Simulation summary

[r2SCAN] Zr4CP2N [P-3m1]: compression modulus = 184 GPa
[r2SCAN] Ni2PdPtSn2 [P4mm]: formation energy from the elements = -0.3 eV per atom
[r2SCAN] sodium calcium protactinium sulfide Na2Ca3PaS6 [C2/m]: effective mass of electrons along the crystallographic b axis = 0.84 m_e, electron effective mass m_e* at 18° from a = 2.1 m_e, electron effective mass along a direction 18° from the reciprocal axis c* = 3.4 m_e
[r2SCAN] Ca-Pd-Au compound CaPdAu [Imma]: L* (CIELAB colour) = 83, a* = 3, CIELAB b* = 4, C* = 6
[r2SCAN+U] calcium bismuth iron oxide Ca2BiFeO6 [C2/m]: shear modulus = 66.7 GPa, tensile modulus = 174 GPa, negative ratio of transverse to axial strain = 0.31, calculated density = 5.86 g/cm3, K = 150 GPa, A^U = 0.32
[r2SCAN + spin-orbit coupling] Pd-Cu-Au compound Pd9Cu2Au [P4/mmm]: magnetocrystalline anisotropy constant = -0.0053 MJ/m³, magnetocrystalline anisotropy energy = -0.0007 meV per magnetic atom, net spin magnetization = 0.08 T
[r2SCAN] KNbS2 [P63/mmc]: single-crystal elastic constant C11 = 146 GPa, single-crystal elastic constant C12 = 52.2 GPa, single-crystal elastic constant C13 = 33.6 GPa, single-crystal elastic constant C33 = 166 GPa, single-crystal elastic constant C44 = 44.9 GPa
[r2SCAN+rVV10] sodium lanthanum bismuth sulfide Na2LaBiS4 [P2/m]: energy above the ground-state hull = 0.0 meV atom⁻¹, E_coh = 4.18 eV per atom, calculated density = 4.46 g/cm3, formation energy E_f calculated with spin–orbit coupling (SOC) = -1.467 eV per atom
[r2SCAN] Al2S3 [I41/amd]: first-order pressure coefficient of the electronic gap = -3.8 meV/GPa, calculated band gap volume deformation potential = 0.30 eV, K = 78.5 GPa
[r2SCAN] Sr-Zn-In compound SrZn2In [Pmma]: width of the energy range where the principal components of Re ε differ in sign = 0.00 eV, average interband contribution to Im(ε) in the 800–2500 nm range = 23
[r2SCAN] Re-Al compound Re4Al11 [P-1]: volume-normalized absorption cross section of a small nanosphere in water (400–700 nm) = 5.6 μm²/μm³, volume-normalized absorption cross section of a small nanosphere in water (700–1350 nm) = 1.5 μm²/μm³
[r2SCAN] praseodymium hafnium sulfide Pr2HfS5 [Pnma] (remark: 4f levels left out): energy above the ground-state hull = 0.0 meV atom⁻¹, calculated density = 5.93 g/cm3, formation energy E_f calculated with spin–orbit coupling (SOC) = -2.184 eV per atom
[r2SCAN] Ti-Co-Ga compound Ti2Co4Ga3 [P-3m1]: density of electronic states at ε_F = 0.35 per eV per atom
[r2SCAN] Ca2MgPt2Ge3 [Cm]: spectral reflectance R(λ) at 450 nm = 48 %, spectral reflectance R(λ) at 550 nm = 48 %, spectral reflectance R(λ) at 633 nm = 49 %, spectral reflectance R(λ) at 650 nm = 50 %
[r2SCAN + spin-orbit coupling] MoMnGaC [P-6m2]: magnetocrystalline anisotropy constant = -0.37 MJ/m³, magnetocrystalline anisotropy energy = -0.11 meV per magnetic atom
[HSE06] cesium calcium cadmium fluoride Cs3CaCd2F9 [P-3m1]: calculated E_g^dir = 6.58 eV, calculated band gap with SOC = 6.57 eV